Computed values

Ga₆AlBP₄Sb₄ (Cm, monoclinic); r2SCAN meta-GGA; mean Al–neighbor distance (4 nearest neighbors): 2.537 Å; mean B–neighbor distance (4 nearest neighbors): 2.264 Å
Al₂Ga₄AsP₅ (P1, triclinic); r2SCAN meta-GGA; mean Al–neighbor distance (4 nearest neighbors): 2.379 Å